* m-HfO$_{2}$ (010) slab in vacuum (P21/c, 6 cation layers), after adsorption of 2 H$_{2}$O per 26 Å² on each of the two surfaces: r2SCAN+rVV10 (remark: the same calculation in HSE06 missed its lab check; sensitive to the arrangement of H; the k-mesh can miss a band edge) depth of the bulk valence band maximum below the average of the two surface vacuum levels 5.96 eV
* AlN, substitutional B impurity at the Al site (B$_{Al}$), charge state 0: r²SCAN average partial charge from Bader analysis of 4 nitrogen atoms 1.7 Å away from the defect center -2.32 e, average partial charge from Bader analysis of 8 aluminum atoms 3.0 Å away from the defect center 2.39 e, average partial charge from Bader analysis of 4 aluminum atoms 3.1 Å away from the defect center 2.39 e, net atomic charge from Bader analysis for one N atom 3.1 Å from the center of the defect -2.39 e, net atomic charge from Bader analysis for one Al atom 5.0 Å from the center of the defect 2.40 e
* bare NbN(100), recoil ejection of N from the surface, kick along the outward normal to the N atom, which has 5 N-Nb bonds to the surface and is outermost, 0.78 nm² cell at 0 K, one trajectory after a recoil of 7.93 eV: r2SCAN molecular dynamics N height change z(5.23 fs) − z(0) 0.54 Å, N height change z(10.97 fs) − z(0) 1.07 Å, N height change z(16.76 fs) − z(0) 1.51 Å, N height change z(26.43 fs) − z(0) 2.03 Å, N height change z(40.92 fs) − z(0) 2.55 Å, N height change z(57.76 fs) − z(0) 3.02 Å
* reaction WCl$_{6}$* + Si* → WCl$_{5}$* + SiCl* on Si-terminated tetragonal WSi$_{2}$(112): harmonic transition-state theory on optB88-vdW//rev-vdW-DF2 (remark: the same calculation in rev-vdW-DF2 missed its lab check on barriers) log10 of the forward rate constant in s⁻¹ at 200 °C, per site at unit coverages 5.4, log10 of the forward rate constant in s⁻¹ at 300 °C, per site at unit coverages 6.7, log10 of the forward rate constant in s⁻¹ at 400 °C, per site at unit coverages 7.6, lg(k$_{rev}$/s⁻¹) at 300 °C, site-normalised, unit coverages -0.6
* the Σ13 (320)[001] symmetric tilt grain boundary in bcc W: PBEsol (remark: not checked against measurements) work of separation, W$_{sep}$ 5.40 J/m2
* the aqueous cleavage of the Si-Ge bond of SiH(SiH3)2-GeH3 (a cluster model of SiGe) by F⁻, 3 further explicit waters, etchant at 1 mol/L, associative path: ωB97M-V/C-PCM//B3LYP-D4 (remark: this method missed its lab check; ωB97M-V's barriers for Ge and SiGe are far above those from measured etch rates) free energy of activation ΔG$_{act}$ (25 °C, max. rise from reactants or any prior minimum) 87.0 kJ/mol, log10 k (Eyring, per bond, k in s⁻¹, 25 °C, 1 M etchant) -2.4
* bare Cu(111), H2 adsorbed on a full inhibitor layer of methanethiol (bound by MeSH → CH3S* + ½ H2; 6.1 per nm²), 1.48 nm² cell: rev-vdW-DF2//r2SCAN+rVV10 (remark: r2SCAN+rVV10 missed its lab check on layers' densities and losses) E$_{ads}$ of the molecule (negative = bound) -0.05 eV
* the reaction Ni(tmeda)Cl2* + AlCl2* → Ni(tmeda)Cl* + AlCl3* on Al/Ni-terminated NiAl(110), tmeda: tetramethylethylenediamine: harmonic transition-state theory on r2SCAN+rVV10//rev-vdW-DF2 (remark: the same calculation in rev-vdW-DF2 missed its lab check on barriers; the saddle is only one stage's, and another may be higher; a lower minimum lies just before the saddle; DFT didn't follow the whole path) log10 of the forward rate constant in s⁻¹ at 200 °C, per site at unit coverages 7.7, log10 of the forward rate constant in s⁻¹ at 300 °C, per site at unit coverages 8.5, log10 of the forward rate constant in s⁻¹ at 400 °C, per site at unit coverages 9.0
* gas-phase reaction BH2(OSiMe3) → BH + SiMe3(OH): r2SCAN-D4//PBE0-D3(BJ) (remark: not checked against measurements; the program warned about an electronic state) molar enthalpy of reaction, Δ_rH_m, at 298 K 512.8 kJ/mol
* HF-induced splitting of SiH$_{2}$(OH)-Ge(GeH$_{3}$)$_{3}$ (SiGe model cluster) at its Si–Ge bond under aqueous conditions, extra explicit waters: 3, etchant: 1 M, mechanism: associative: ωB97M-V/SMD//B3LYP-D4 (remark: this method missed its lab check; in ωB97M-V/SMD it lies below a neighboring minimum, so is no barrier from that side) Gibbs free energy change ΔG on going from the separated reactants to the second TS (Si–Ge scission) at 25 °C 49.2 kJ/mol
* hydroxylated α-Al$_{2}$O$_{3}$(0001) surface with 15.3 bridging OH groups per nm², band of the antisymmetric N-C stretch of CH3 bonded to N (mixed with the bend of OH bonded to two Al; rock of CH3 bonded to N; one mode per cell) at the reacting site after the step O-H* + SiMe2(NMe2)2 → O-SiMe2(NMe2)* + HNMe2, 1.4 nm² surface cell: PBEsol (remark: not checked against measurements; the product may have lower forms; rough, from few k-points) IR intensity per cell summed over both in-plane directions 190 km/mol
* aluminum-doped In$_{2}$O$_{3}$ (Ia-3) containing 9.5×10²⁰ cm⁻³ of substitutional Al_In (3.12% of that sublattice), periodically repeated neutral dopants, site with 6 O neighbors and point symmetry -3, r2SCAN lattice constants of the pristine host, no SOC: r²SCAN (remark: not checked against measurements; another form is close in energy, and other methods may prefer it) energy shift of the top of the valence band on doping, with the cores of the host atoms lined up 0.023 eV, VBM spectral weight 93 %, aluminum character of the valence band edge 0.1 %, dopant-induced CB edge shift (host-core reference) 0.021 eV, CBM spectral weight 100 %, atom-projected weight of Al at the conduction band edge E$_{C}$ 0.7 %
* NbAl$_{3}$(101) [I4/mmm], outer planes as cut: Al/Nb/Al/Al at depths of 0.0/0.9/1.8/2.6 Å, axes: 3.8 × 3.8 × 8.6 Å: RPBE//rev-vdW-DF2 (remark: not checked against measurements) work function 4.23 eV
* amorphous Si$_{3}$N$_{4}$ surface with 4.3 NH$_{2}$ nm⁻² and 4.3 NH nm⁻², reaction NH2* + MeSO3H → O3SMe* + NH3 (MeSO3H = methanesulfonic acid), 1.16 nm² slab cell, gas phase at 10 Pa: transition-state theory on rev-vdW-DF2//r2SCAN+rVV10 (remark: this method missed its lab check on sticking probabilities; its edge-sharing tetrahedra may be unusually reactive; one patch of a glass that a learned potential made; the slab has a lower form) log10(r$_{net}$ / s⁻¹) per site at 150 °C, competing reactions neglected 3.7, log10(r$_{net}$ / s⁻¹) per site at 250 °C, competing reactions neglected 2.9, log10(r$_{net}$ / s⁻¹) per site at 350 °C, competing reactions neglected 2.2, log10(r$_{net}$ / s⁻¹) per site at 450 °C, competing reactions neglected 1.8
* SiO$_{2}$ (amorphous, surface OH: 4.1 nm⁻²), band of the antisymmetric C-H stretch of CH2 bonded to C and N (2 modes per cell) at the reacting site before the step O-H* + O-Hf(NEtMe)3* → (O)2Hf(NEtMe)2* + HNEtMe (earlier: Hf(NEtMe)4 binds at O-H and loses NEtMe as HNEtMe), 1.5 nm² surface cell: r2SCAN+rVV10 (remark: one small patch, and a learned potential made the glass) average bond length for the stretching mode 1.102 Å, Cartesian spring constant between the bonded atoms along the internuclear axis 27.3 eV/Å²
* InGaZnO$_{4}$ in a low-density amorphous state at 4.75 g/cm³, O atom (bonded to 1 Ga and 2 Zn; 3.62 Å from the defect) at interstitial H (charge -1; as H on metal; nearest metals Zn at 1.6 Å, In at 2.5 Å, Zn at 2.7 Å, Zn at 3.0 Å and In at 3.1 Å): HSE06 on r2SCAN geometries (remark: such values missed their lab check; a learned potential made the glass; usually not the lowest form at this charge; includes a lasting rearrangement of the glass) ¹⁷O NMR quadrupolar coupling parameter C_Q 4.04 MHz